Simulation summary

[DD-RSH-CAM] Ge4SeS3 (P-1), Mo on Ge's site, an ordered alloy, on the 2i site with 3 S neighbours at a mean 2.44 Å (remark: less sure for a partly filled d or f shell): transition level above valence band (+1/0) = 0.83 eV, transition level below conduction band (+1/0) = 0.74 eV
[r²SCAN with HSE06 band edges] ordered In0.5Al0.5P (P-4m2, tetragonal), H_i (remark: a lower state may be missing): transition level above valence band (+1/-1) = 1.25 eV, transition level below conduction band (+1/-1) = 1.01 eV
[r²SCAN+rVV10 with HSE06 band edges] rhombohedral Bi2Te3 (R-3m), Si on Te's site, on the 6c site with 3 Bi + 2 Te neighbours at a mean 3.36 Å (remark: spin-orbit coupling matters here, and is left out; a charge may not be stable; this method missed its lab check): transition level above valence band (+4/0) = 0.27 eV, transition level below conduction band (+4/0) = 0.57 eV
[DFT-HSE06] 4H-SiC (P63mc), Ga on Si's site next to O on C's site, in its lowest form at each charge (remark: its two charges lie on unlike sites or axes; not checked against measurements): transition level above valence band (+1/0) = 2.70 eV, pressure coefficient of the transition level's height above the valence band (+1/0) = 17 meV/GPa, pressure coefficient of the transition level's depth below the conduction band (+1/0) = -14 meV/GPa
[DD-r²SCAN] wurtzite ZnO (P63mc), N on O's site next to interstitial H, net spin 1 μB at charge +3 and 0 μB at charge +2 (remark: one charge is never the lowest (negative U); the pair isn't bound at some charges): transition level above valence band (+3/+2) = 0.74 eV, transition level below conduction band (+3/+2) = 2.61 eV
[HSE06 on r²SCAN geometries] amorphous SiO2 with one OH group to six Si, containing one interstitial Ni atom, ensemble mean over amorphous models, lowest-energy site in each (remark: not checked against measurements; the glass is a bond-switching model): transition level above valence band (+2/+1) = 2.71 eV, transition level above valence band (+1/0) = 4.55 eV, transition level above valence band (0/-1) = 5.94 eV
[PBEsol on r²SCAN geometries] amorphous HfO2 with one added Ti atom, ensemble mean over amorphous models, lowest-energy site in each (remark: not checked against measurements; a learned potential made the glass; an electronic state is unsure; charge or spin leaves the guest in some cells; this method may prefer other sites): transition level above valence band (+2/+1) = 2.89 eV
[DD-PBE0 on r²SCAN geometries] amorphous ZrSiO4 with one added La atom, ensemble mean over amorphous models, lowest-energy site in each (remark: not checked against measurements; a learned potential made the glass; charge or spin leaves the guest in some cells): transition level above valence band (+3/+2) = 4.80 eV